DFT results

exchange reaction WCl5(g) + SiH(CH3)3(g) → WHCl4(g) + SiCl(CH3)3(g) / ωB97M-V//ωB97X-D3(BJ) / Eckart transmission coefficient for the highest-energy transition state at 100 °C 1 / Eckart transmission coefficient for the highest-energy transition state at 200 °C 1 / Eckart transmission coefficient for the highest-energy transition state at 300 °C 1 / Eckart transmission coefficient for the highest-energy transition state at 400 °C 1
cubic cadmium(II) sulfide (F-43m, cubic), antimony-on-cadmium substitution (SbCd) / r2SCAN with HSE06 band edges / 0–0 transition energy for electron capture starting from charge state +2 1.65 eV / relaxation energy for electron capture in charge state +2 0.54 eV / average vibrational quantum for electron capture by a centre of charge +2 34 meV / lower-bound Huang-Rhys factor for capture of an electron by the defect with charge +2 15.7 / classical ΔEb for nonradiative electron capture at charge +2 0.57 eV / PL band width W(300 K) for electron capture by the +2 state 0.42 eV
amorphous SiO2 with 4.1 OH per 100 Å² of surface, reaction OH* + PhPO3H2 → C6H6O3P* + H2O (PhPO3H2 = phenylphosphonic acid), A = 1.45 nm² per cell / optB88-vdW//r2SCAN+rVV10 (remark: r2SCAN+rVV10 missed its lab check on barriers; one patch of a glass that a learned potential made; the slab has a lower form) / activation energy Ea referenced to the adsorbed state 0.91 eV / transition-state level, with the zero of energy at the separated reactants -0.98 eV
amorphous Si3N4 with 4.3 NH2 and 4.3 NH per nm², carrying the product of N-H* + RuCp2 → N-Ru(C5H5)* + CpH, H2 adsorbed, A = 1.16 nm² per cell / r2SCAN+rVV10 (remark: one patch of a glass that a learned potential made; the reference surface relaxed to a lower form; the slab has a lower form) / change in the cell's dipole moment on adsorption (positive if its positive end points outward) 0.00 e Å / zero-point energy correction to the adsorption energy 0.07 eV / harmonic-limit adsorption entropy at 250 °C, 1 bar -84 J/(mol K)
InGaZnO4 (amorphous), In atom (bonded to 4 O; 3.51 Å from the defect) at interstitial H (charge -1; as H on metal; nearest metals In at 1.7 Å, Ga at 1.9 Å, Ga at 2.9 Å, In at 3.4 Å and In at 3.5 Å) / DFT-r2SCAN (remark: such values missed their lab check, which had only other elements; a learned potential made the glass; usually not the lowest form at this charge) / C_Q(¹¹⁵In) 255 MHz / ηQ 0.72
amorphous ternary oxide containing indium and zinc in a mole ratio of 1 to 3, O atom (neighbours Zn at 1.95 Å (which has 4 O), Zn at 1.98 Å (4 O), In at 2.19 Å (6 O), Zn at 2.30 Å (4 O); 2.65 Å from the defect) at interstitial H (charge -1; as H on metal; nearest metals Zn at 1.6 Å, Zn at 1.8 Å, Zn at 1.8 Å, Zn at 2.5 Å and Zn at 3.3 Å) / DFT-r2SCAN (remark: such values missed their lab check; a learned potential made the glass; usually not the lowest form at this charge) / ¹⁷O C_Q 4.29 MHz / ηQ 0.77
rhombohedral lanthanum aluminum oxide, oxygen divacancy (VO–VO), lowest-energy structure taken separately for each charge / DFT-r2SCAN (remark: rough, as the host's stress is far from linear; not checked against measurements) / lowest eigenvalue of the elastic dipole tensor in charge state 0 (positive for lattice expansion) -4.6 eV / intermediate eigenvalue of the elastic dipole tensor in charge state 0 (positive for lattice expansion) -4.0 eV / elastic dipole tensor, max. principal value (q = 0, > 0 for expansion) 0.7 eV
In(PH3)⁻ + Cl dissociation channel of electron attachment to an isolated InCl(PH3) molecule / B2GP-PLYP-D3(BJ)//ωB97X-D3(BJ) (remark: not checked against measurements) / thermochemical threshold Eth(0 K) 4.20 eV
Ir thermal ALD on Ir(111) with Ir(C2H4)2(acac) as precursor, O2 as first co-reactant and NH3 as second co-reactant, doses: 10 Pa for 2 s then 100 Pa for 10 s then 100 Pa for 10 s, with 5 s purges, acac: acetylacetonate / a mean-field microkinetic model on rev-vdW-DF2 (worse than guessing on published processes) (remark: this model missed its lab check; the model has no sink for the precursor's carbon, so any that stays limits growth; etching; that may be false, as this functional puts deposition too far uphill; the outcome rests on a by-product's vapour pressure, which is very unsure; etching may be this functional's error) / net per-cycle Ir growth at 400 °C -4.6 atoms/nm²
pair of neutral Mn and Rb atoms in vacuum, lowest unrestricted SCF solution located / scalar-relativistic CCSD(T) (remark: unlike r2SCAN's) / 2M_S at R = 0.35 Å 2 / 2M_S at R = 1.4 Å 2 / 2M_S at R = 2.6 Å 6 / 2M_S at R = 2.8 Å 6 / 2M_S at R = 3 Å 6
alpha-aluminium oxide (R-3c, rhombohedral), carbon-on-aluminum substitution (CAl), charge +3, spin 1, about C1 symmetry, nucleus: Al with 6 O at 1.83 to 1.99 Å, 1.85 Å from the atom with the most spin / DD-PBE0 on HSE06 geometries (remark: the sign means little, as η is near 1) / ²⁷Al CQ -2.32 MHz
bare Mo(110) vs. amorphous Si3N4, NH2 and NH densities 4.3 and 4.3 nm⁻², initial uptake of bis(tert-butylimido)bis(dimethylamido)molybdenum after the inhibitor aniline (100 Pa; a layer with a one-molecule gap in each cell wherever it stays), precursor pressure at the surface 10 Pa / transition-state theory on rev-vdW-DF2//r2SCAN+rVV10 (no better than guessing on published processes) (remark: this method missed its lab check on sticking probabilities; first steps on ideal surfaces, not a film's selectivity; one patch of a glass that a learned potential made; the limits are for a further step that takes 1 s or no time; the slab has a lower form; this approach missed its lab check on selectivity; uptake on Mo(110) is rough) / lower bound on log10(r_uptake on Mo(110) / r_uptake on Si3N4) at 150 °C 1.9 / lower bound on log10(r_uptake on Mo(110) / r_uptake on Si3N4) at 250 °C -1.2 / lower bound on log10(r_uptake on Mo(110) / r_uptake on Si3N4) at 350 °C -3.3 / upper limit of log10(R_Mo(110)/R_Si3N4) for uptake at 150 °C 4.6 / upper limit of log10(R_Mo(110)/R_Si3N4) for uptake at 250 °C 3.5 / upper limit of log10(R_Mo(110)/R_Si3N4) for uptake at 350 °C 2.8
a Ge vacancy near the interface of SiO2 on Si0.75Ge0.25(001) strained to Si, 2.1 Å into the Si0.75Ge0.25 from interface 1, at a site bonded to 1 Ge + 3 Si, Fermi level at the VBM of Si0.75Ge0.25, against Ge / DFT-HSE06 (remark: one site in one model; a lower state of another sort isn't counted; not checked against measurements) / formation energy for a defect charge of -1 2.76 eV
wz-Al0.75Sc0.25N with a cation-site La concentration of 8.33%, (0001) film, -3% epitaxial strain, one Al32Sc12La4N48 SQS supercell / DFT-PBEsol (remark: not checked against measurements) / static dielectric tensor component ε11 = ε22 at constant strain (3 ∥ c) 11.37 / clamped static relative permittivity along the c axis 14.33
[Co(NH2OH)(H2O)5]²⁺(aq) + NH2OH(aq) ⇌ [Co(NH2OH)2(H2O)4]²⁺(aq) + H2O, ligand, in any protonation state: hydroxylamine / r2SCAN-D4/SMD//B3LYP-D4 with 12 explicit outer waters (remark: the same calculation in ωB97M-V/SMD missed its lab check; the method's mean absolute error on like measurements is 1.9 log units) / log10 of the stability constant at 25 °C 3.2
amorphous ternary oxide containing indium and zinc in a mole ratio of 1 to 1, O atom (bonded to 3 In and 1 Zn at 2.12 to 2.32 Å), quenched, defect-free, sample ID 4 / HSE06 on r2SCAN geometries (remark: such values missed their lab check; a learned potential made the glass) / ¹⁷O C_Q 3.15 MHz